We ran PBEsol (partly with r2SCAN force constants) + T-matrix and Boltzmann transport on Ge(C) in beta-SiC (charge state 0, defect concentration 1×10²⁰ cm⁻³, T = 300 K, within the RTA) (remark: the same calculation in r2SCAN missed its lab check; may not be converged in the phonon mesh) and found that its frequency below which phonons carry 50% of the heat is 2.5 THz and its phonon mean free path at 50% cumulative thermal conductivity is 1200 nm.